{"compound": "PbB2Se3S", "space_group": "C2", "method": "TASK", "orientationally averaged effective hole mass (harmonic average) [m_0]": 0.503}
{"compound": "Li2BaCaSbAs", "space_group": "C2/m", "method": "SCAN+rVV10", "orientationally averaged effective hole mass (harmonic average) [m_0]": 0.210}
{"compound": "MgHg2WN4", "space_group": "I-42m", "method": "r2SCAN", "orientationally averaged effective hole mass (harmonic average) [m_0]": 3.075}
{"compound": "SrAg2Se2", "space_group": "I4/mmm", "method": "MS2", "remark": "doubtful", "orientationally averaged effective hole mass (harmonic average) [m_0]": 0.474}
{"compound": "AsSeF", "space_group": "P21/m", "method": "rev-vdW-DF2", "orientationally averaged effective hole mass (harmonic average) [m_0]": 0.422}
{"compound": "Cs4KCuO2S", "space_group": "P4/mmm", "method": "PBEsol", "remark": "doubtful", "orientationally averaged effective hole mass (harmonic average) [m_0]": 2.013}
{"compound": "HfS2BrCl", "space_group": "P1", "method": "HLE17", "orientationally averaged effective hole mass (harmonic average) [m_0]": 3.007}
{"compound": "LiYLuF7", "space_group": "Amm2", "method": "PBEsol", "remark": "doubtful", "orientationally averaged effective hole mass (harmonic average) [m_0]": 3.192}
{"compound": "RbY2AgS4", "space_group": "P-6m2", "method": "WC", "orientationally averaged effective hole mass (harmonic average) [m_0]": 1.482}
{"compound": "Lu2AlGaW2O12", "space_group": "P-3", "method": "r2SCAN+D3(BJ)-ATM", "remark": "doubtful", "orientationally averaged effective hole mass (harmonic average) [m_0]": 2.225}
{"compound": "K2Ag2ThS4", "space_group": "C2/m", "method": "MS1", "remark": "doubtful", "orientationally averaged effective hole mass (harmonic average) [m_0]": 0.949}
{"compound": "ScRhZn4", "space_group": "F-43m", "method": "BLYP", "orientationally averaged effective hole mass (harmonic average) [m_0]": 0.134, "polycrystalline shear modulus in the Voigt-Reuss-Hill approximation [GPa]": 60.18, "Young's modulus E in the Hill approximation [GPa]": 150.9, "elastic tensor component C11 [GPa]": 213.7, "elastic tensor component C12 [GPa]": 46.06}
{"compound": "OsIn3", "space_group": "P42/mnm", "method": "PBEsol", "orientationally averaged effective hole mass (harmonic average) [m_0]": 0.917}
{"compound": "La4Pt4I3Br", "space_group": "Cm", "method": "rVV10", "orientationally averaged effective hole mass (harmonic average) [m_0]": 0.622, "polycrystalline shear modulus in the Voigt-Reuss-Hill approximation [GPa]": 11.23, "Young's modulus E in the Hill approximation [GPa]": 30.09, "highest Gamma-point phonon wavenumber of the calculated cell [cm-1]": 163.2, "excess enthalpy over a mechanical mixture of P-3m1 LaPtI and P-3m1 LaPtBr [meV/atom]": 2.118, "Hill-averaged Poisson ratio": 0.340}
{"compound": "ZnCd3C4N8", "space_group": "R-3m", "method": "PBEsol", "orientationally averaged effective hole mass (harmonic average) [m_0]": 0.702, "polycrystalline shear modulus in the Voigt-Reuss-Hill approximation [GPa]": 25.67, "Young's modulus E in the Hill approximation [GPa]": 71.11, "elastic tensor component C11 [GPa]": 128.0, "elastic tensor component C12 [GPa]": 63.39, "elastic tensor component C13 [GPa]": 81.74}
{"compound": "Zn2SnSiAs2P2", "space_group": "P1", "method": "LDA", "orientationally averaged effective hole mass (harmonic average) [m_0]": 0.196}
{"compound": "MgCdZn2TeS3", "space_group": "Cm", "method": "r2SCAN", "orientationally averaged effective hole mass (harmonic average) [m_0]": 0.355, "highest Gamma-point phonon wavenumber of the calculated cell [cm-1]": 313.0, "excess enthalpy over a mechanical mixture of Cm MgCdZn2S4 and Cm MgCdZn2Te4 [meV/atom]": 38.26}
{"compound": "SrCa5P3At3", "space_group": "Cm", "method": "r2SCAN+D3(BJ)", "orientationally averaged effective hole mass (harmonic average) [m_0]": 0.651}
{"compound": "Zn4Al3GaP4O4", "space_group": "P1", "method": "r2SCAN", "orientationally averaged effective hole mass (harmonic average) [m_0]": 0.838, "highest Gamma-point phonon wavenumber of the calculated cell [cm-1]": 642.2, "excess enthalpy over a mechanical mixture of Pca21 ZnGaPO and Pca21 ZnAlPO [meV/atom]": 0.166}
{"compound": "Ba4SbCl5", "space_group": "Immm", "method": "LDA", "orientationally averaged effective hole mass (harmonic average) [m_0]": 0.561}
{"compound": "MgTa2S6", "space_group": "C2/m", "method": "MS0", "remark": "doubtful", "orientationally averaged effective hole mass (harmonic average) [m_0]": 1.777}
{"compound": "LiBeP", "space_group": "P4/nmm", "system": "under uniaxial strain of -0.75% in the [001] direction", "method": "PBEsol+D3(BJ)", "orientationally averaged effective hole mass (harmonic average) [m_0]": 0.345, "E_strained − E_unstrained [meV/atom]": 0.314, "uniaxial stress σ (positive in tension) [GPa]": -0.934}
{"compound": "Ba4H4At3I", "space_group": "I4mm", "method": "r2SCAN", "orientationally averaged effective hole mass (harmonic average) [m_0]": 0.623}
{"compound": "Hf2Sn2PtS10", "space_group": "P-3m1", "method": "PBEsol", "orientationally averaged effective hole mass (harmonic average) [m_0]": 1.552}